First-principles data

triclinic Cu3AgZn2Si2S8 (space group No. 1) was studied in HSE12s, where its computed bandgap equals 2.84 eV.
Within hybrid DFT (HSE06), a thin film exposing the (10-10) face of Pd4Cu3Ga2 (about 7 Å thick, orientation given in the ordered crystal's axes, with zinc in place of the outermost copper) is found to have a computed bandgap of 0.00 eV.
Within hybrid DFT (HSE06), the rhombohedral iridium(VI) oxide(11-20) surface (space group No. 167) (t_film = 12.0 Å) is found to have a computed bandgap of 0.00 eV.
Within hybrid DFT (HSE06), the tetragonal FeCoSn4(100) surface (space group No. 97) (t_film = 9.5 Å) is found to have a computed bandgap of 0.00 eV.
Within hybrid DFT (HSE06), the tetragonal FrRb2TaTe4(001) surface (space group No. 121) (t_film = 9.2 Å) is found to have a computed bandgap of 2.13 eV.
tetragonal Cu4Si (space group No. 87) was studied in HSEsol, where its computed bandgap equals 0.00 eV.
Within hybrid DFT (HSE06), tetragonal Ni3Sb (space group No. 139) is found to have a computed bandgap of 0.00 eV.
Within hybrid DFT (HSE06), orthorhombic Gd2YZn6Al6 (space group No. 69) is found to have a computed bandgap of 0.00 eV.
Within hybrid DFT (HSE06), ScO2 (space group C2/m) is found to have a computed bandgap of 5.33 eV.
Within HSE06+D3, triclinic Y2CBrCl (space group No. 1) is found to have a computed bandgap of 1.66 eV.
Within hybrid DFT (HSE06), La3Y2 (space group R-3m) is found to have a computed bandgap of 0.00 eV.
Within hybrid DFT (HSE06), the (100) surface of Ti4N3 (space group I4/mmm) (8.4 Å film) is found to have a computed bandgap of 0.00 eV.
Within DFT (r2SCAN), FeCo3Ni2 (space group P-1) is found to have a computed bandgap of 0.00 eV.
Within WC, cubic Mg3CuO4 (space group No. 221) is found to have a computed bandgap of 0.00 eV.
The (110) surface of ZrNi2Sn (space group Fm-3m) (4.4 Å film) was studied in DFT (PBEsol), where its computed bandgap equals 0.00 eV. Experimentally, bulk ZrNi2Sn (Heusler, Fm-3m) has a band gap of 0 eV (a metal, no gap).
Within HISS, monoclinic Sr2Ag2ZrS5 (space group No. 12) is found to have a computed bandgap of 1.57 eV.
Within hybrid DFT (HSE06), the monoclinic Sc5AsTe5(100) surface (space group No. 12) (t_film = 6.0 Å) is found to have a computed bandgap of 0.00 eV.
BaIr2As2 (space group I4/mmm) was studied in hybrid DFT (HSE06), where its computed bandgap equals 0.00 eV.
monoclinic Y5CS5 (space group No. 12) was studied in HISS, where its computed bandgap equals 0.00 eV.
A sheet of Hf2Ti2Se5Te3 (space group Pm) (1 layer) was studied in rVV10, where its computed bandgap equals 0.00 eV.
Within hybrid DFT (HSE06), the (001) surface of Ta4Nb (space group I4/m) (6.6 Å film) is found to have a computed bandgap of 0.00 eV.
the tetragonal Ti3Ru2(101) surface (space group No. 123) (t_film = 9.0 Å) was studied in HSEsol, where its computed bandgap equals 0.00 eV.
the tetragonal ZnAl(110) surface (space group No. 123) (t_film = 9.9 Å) was studied in DFT (r2SCAN), where its computed bandgap equals 0.00 eV.
The (110) surface of VWGe4 (space group P4/mmm) (9.3 Å film) was studied in PBEsol+DMFT, where its computed bandgap equals 0.00 eV.
Within vdW-DF3-opt1, a (100) film of Ba2TiSe4 (about 7 Å thick (on the ordered crystal's own axes), with S for the outermost Se) (remark: doubtful: the gap is so narrow that the bands may be crossed or inverted) is found to have a computed bandgap of 0.06 eV.
the rhombohedral Ga3Al2P3Sb2(11-20) surface (space group No. 160) (t_film = 4.0 Å) was studied in HISS+SOC, where its computed bandgap equals 2.59 eV.
The (11-20) surface of KO3Br (space group R3m) (11.9 Å film) was studied in HSE06@PBE, where its computed bandgap equals 5.48 eV.
the M-type gadolinium orthotantalate(010) surface (t_film = 5.5 Å) was studied in hybrid DFT (HSE06), where its computed bandgap equals 5.66 eV.
Within hybrid DFT (HSE06), the tetragonal MgSnBi2(110) surface (space group No. 122) (t_film = 11.9 Å) is found to have a computed bandgap of 0.56 eV.
Within hybrid DFT (HSE06), the tetragonal Y5RuAg4(101) surface (space group No. 123) (t_film = 10.3 Å) is found to have a computed bandgap of 0.00 eV.
Within hybrid DFT (HSE06), the monoclinic ScBi3O6(010) surface (space group No. 14) (t_film = 9.2 Å) is found to have a computed bandgap of 3.25 eV.
The (110) surface of ScIrCoIn (space group F-43m) (8.9 Å film) was studied in OFR2, where its computed bandgap equals 0.00 eV.